GdCuCd7Zn7Te8Se8 (space group Cm) was studied in r2SCAN+rVV10 (remark: the magnetic order is undecided), where its maximum on-site magnetic moment equals 6.98 Bohr magnetons, its saturation magnetisation μ_0M_s equals 0.09 T and its energy advantage of parallel spin alignment over the best alternative arrangement equals 0.0 meV per magnetic atom.
Mo2Be2Mg2CaN6 (space group No. 164) was studied in r2SCAN, where its bulk elastic modulus equals 231 GPa.
Mn13Si2 (manganese silicide) (space group No. 2) was studied in r2SCAN, where its bulk elastic modulus equals 58 GPa.
Within r2SCAN+rVV10, the Zr3Na2O2N2 (0001) surface (space group No. 164) is found to have an E_surf of 0.56 J m-2.
Within r2SCAN, La11CuNb4O28 (lanthanum copper niobium oxide) (space group No. 1) is found to have a magnetization M of 0.00 Bohr magnetons per atom.
Within r2SCAN, Ta3CrC4 (tantalum chromium carbide) (space group No. 166) is found to have a theoretical energy band gap of 0.00 eV.
The (001) face of Co-Pt compound Co3Pt (space group No. 11) (slab: large) was studied in RPBE, where its RPBE ΔE_ads(*O) equals 0.98 eV.
LuBaHO2 (space group No. 74) was studied in r2SCAN, where its volume per atom equals 15.5 Å³ per atom.
The (110) surface of Ta2Ru2SnTe (space group I-42d) was studied in r2SCAN, where its ionization potential equals 4.22 eV.
calcium manganite (CaMnO3) (space group No. 62) was studied in r2SCAN+U, where its density equals 4.61 g/cc and its energy above the convex hull of competing phases equals 12 meV/atom.
EuB2O4 (space group R-3) was studied in HSE06, where its theoretical minimum direct band gap equals 2.30 eV.
Within r2SCAN, the (013) face of Hf-Ni-Al compound HfNiAl (space group No. 74) (spin polarisation off) is found to have an E_surf of 2.19 J m-2.
Within r2SCAN, Tm2YSiO5N (space group Cc) is found to have a density of 7.23 g/cc and an energy above the convex hull of competing phases of 57 meV/atom.
Ta4Ag3Al4C2 (space group R3m) was studied in r2SCAN, where its volume per atom equals 15.3 Å³ per atom.
Within the study of doping limits (r2SCAN, against HSE06's band edges), Al2Zn2Mg2LiNaTe8 (space group No. 81) is found to have a p-type pinning energy relative to the VBM of 1.10 eV, an n-type dopability limit below the conduction-band minimum (CBM) of 0.82 eV and a lower of the n-type and p-type doping limits of 0.82 eV.
Within r2SCAN, the (001) face of PrRuGe2 (praseodymium ruthenium germanide) (space group No. 63) is found to have a vacuum work function of 3.99 eV.